Simulation summary

Formula	Symmetry	Case	Method	Remark	Result
formation of Hhfac* and NH2NH* from hfac* and N2H4* on Ir(100)	-	Hhfac: hexafluoroacetylacetone (enol), hfac: hexafluoroacetylacetonate	RPBE//rev-vdW-DF2	not checked against measurements	ΔE_rxn (species adsorbed separately) -0.07 eV
low quartz (silica)	-	Cu–Zr complex (Cu(i)–Zr(Si)), charge +1, atom: Zr with 4 O at 1.91 to 2.00 Å, part of the defect	r2SCAN	-	QTAIM atomic charge of Zr in the ground state 2.61 e
threefold-coordinated Ga with a dangling bond, bonded to two As and one O, near the interface of Al2O3 on the Ga-terminated GaAs(001) surface	-	0.8 Å into the GaAs from interface 1, the upper cation-terminated (001) face of GaAs against Al2O3, total charge 0, reaction: among the atoms of Ga-H + HF, a step that breaks Ga-H, Al-O, Al-O, O-Al and F-H and forms Ga-O, O-Al, O-Al, Al-F, Al-F, Al-O, Al-O and H-H	RPBE	one path at one site in one model; a more direct path may be much lower; the start is hardly a minimum; not checked against measurements	forward reaction barrier 0.03 eV
Cl at the coincidence interface of Cu(111) with O-terminated α-Al2O3(0001)	-	one solute atom per 0.72 nm², matched at 13:4 surface cells, rotated by 13.9°, Al2O3 strained by -4.2% and -4.2%	PBEsol	the same calculation in r2SCAN missed its lab check; an idealized interface, with no sites tried inside the Al2O3; the conductor would break within itself first; the fracture surfaces are metastable; the bare oxygen-rich face may have a lower form	free-surface minus interface segregation energy per solute atom (Rice-Wang, negative = embrittling), with the solute on the Cu fracture surface -3.25 eV
amorphous In-Ga-Zn oxide (In:Ga:Zn = 1:4:1)	-	O atom (bonded to 1 In, 2 Ga and 1 Zn at 1.85 to 2.24 Å), defect-free, quenched sample 3	LAK on r²SCAN geometries	such values missed their lab check; a learned potential made the glass	C_Q(¹⁷O) -1.85 MHz
hafnon (hafnium silicate)	-	Si–La complex (Si(Hf)–La(Hf)), charge -2, spin 1/2, about C1 symmetry, nucleus: O with 1 Si at 1.59 Å and 1 Hf at 2.09 Å, 2.66 Å from the atom with the most spin	PBEsol on HSE06 geometries	-	¹⁷O A_iso -79.1 MHz; ¹⁷O anisotropic hfi parameter (A∥ − a)/2 -6.46 MHz; ¹⁷O quadrupolar coupling constant CQ -2.37 MHz; Voronoi spin population of the atom 0.065 electrons
TaAs	I41md	free-standing 1.17 nm thick (001) film, 8 atomic layers, unlike faces with the top one Ta-terminated, with 8.4 H atoms/nm² adsorbed in an ordered layer on the top face, 300 K, current along the more conductive in-plane <100> axis	PBEsol + non-self-consistent spin-orbit coupling on rescaled r²SCAN geometries	not checked against measurements	ballistic conductance per unit width at E − EF = -0.2 eV 7.30 G₀/nm; ballistic conductance per unit width at E − EF = -0.1 eV 7.77 G₀/nm; ballistic conductance per unit width at E − EF = +0.1 eV 4.96 G₀/nm; ballistic conductance per unit width at E − EF = +0.2 eV 4.13 G₀/nm
HfAu3	Pmmn, #59	top-surface normal (010), J in the surface plane, J ⊥ [100], single crystal, p = 0, b > a setting	r²SCAN + a Boltzmann size-effect model	not checked against measurements; its bulk resistivity comes from a calculation that missed its lab check	295 K resistivity of a 5 nm-thick film 58.4 micro-ohm cm; 295 K resistivity of a 10 nm-thick film 46.2 micro-ohm cm; 295 K resistivity of a 20 nm-thick film 39.9 micro-ohm cm